DFT results

DFT-PBEsol gives wurtzite GaN with B on 20.8% of the cation sites (stress-free, one quasi-random Ga38B10N48 cell) (remark: the same calculation in r2SCAN+rVV10 missed its lab check) an optical permittivity perpendicular to c of 5.75 and an optical permittivity along c of 6.06.
DFT-PBEsol predicts that wurtzite AlN with 8.33% Ca and 8.33% Zr on the cation sublattice ((0001) film, εxx = εyy = -1%, single SQS cell (Al₄₀Ca₄Zr₄N₄₈)) (remark: the same calculation in r2SCAN+rVV10 missed its lab check) has an optical permittivity perpendicular to c of 5.10 and an optical permittivity along c of 5.37.
DFT-HSE06 gives defective WZ Al₀.₆₇Sc₀.₃₃N ([V_cation] = 2.08% of cation sites, [V_N] = 2.08% of N sites, mutually compensating) (cell and ions relaxed to zero stress, single Al₃₁Sc₁₆N₄₇ SQS cell) (remark: the same calculation in r2SCAN+rVV10 missed its lab check) an optical permittivity perpendicular to c of 4.74 and an optical permittivity along c of 5.00.
DFT-PBEsol predicts that wurtzite ZnO doped with 8.33% Ca on the cation sites ((0001) film, εxx = εyy = +2%, single SQS cell (Zn₄₄Ca₄O₄₈)) (remark: the same calculation in r2SCAN+rVV10 missed its lab check) has an optical permittivity perpendicular to c of 4.91 and an optical permittivity along c of 4.93.
DFT (LDA) predicts that w-AlN with 8.33% Y on the cation sublattice, ordered as complete columns parallel to c (no applied stress or strain, modeled with an Al₄₄Y₄N₄₈ cell) (remark: the same calculation in r2SCAN+rVV10 missed its lab check) has an optical permittivity perpendicular to c of 4.79 and an optical permittivity along c of 4.89.
DFT-r2SCAN gives wurtzite GaN doped with 8.33% La on the cation sites ((0001) film, εxx = εyy = -3%, single SQS cell (Ga₄₄La₄N₄₈)) (remark: the same calculation in r2SCAN+rVV10 missed its lab check) an optical permittivity perpendicular to c of 5.63 and an optical permittivity along c of 6.02.
DFT-PBEsol gives wurtzite Al₀.₆₇Sc₀.₃₃N doped with 12.5% B on the cation sites (cell and ions relaxed to zero stress, single Al₂₆Sc₁₆B₆N₄₈ SQS cell) (remark: the same calculation in r2SCAN+rVV10 missed its lab check) an optical permittivity perpendicular to c of 5.69 and an optical permittivity along c of 5.89.
DFT (LDA) gives wurtzite Al0.75Sc0.25N with Zn on 4.17% of the cation sites and Si on 4.17% of the cation sites (stress-free, one quasi-random Al32Sc12Si2Zn2N48 cell) (remark: the same calculation in r2SCAN+rVV10 missed its lab check) an optical permittivity perpendicular to c of 5.23 and an optical permittivity along c of 5.50.